First-principles data

Q: What does r2SCAN-D4//ωB97X-D3(BJ) give for the gas-phase dissociative electron attachment e⁻ + WCl5(OiPr) → WCl4(OiPr) + Cl⁻ (remark: not checked against measurements)?
A: The thermodynamic threshold (T = 0 K) is -0.93 eV.

Q: What does RPBE//rev-vdW-DF2 give for the reaction HCOOH* + O* → HCOO* + OH* on Ru(10-11) (remark: the top lies below the separated reactants or products)?
A: The activation energy relative to the separately adsorbed reactants is -0.08 eV.

Task: estimate the ωB97X-D3(BJ) result for gaseous LaCl2(NMe2)⁺ (doublet, cation of: dichloro(dimethylamido)lanthanum).
Answer: zero point energy (ZPE) 2.231 eV

Q: What does scalar-relativistic r2SCAN give for a pair of neutral Te and Os atoms in vacuum (lowest state found, φ defined by V(r) = (Z_1Z_2e²/4πε_0r)φ(r)) (remark: not checked against measurements)?
A: The screening function Φ(R = 0.9 Å) is 0.00778, the screening function Φ(R = 1 Å) is 0.00549 and the screening function Φ(R = 1.1 Å) is 0.00388.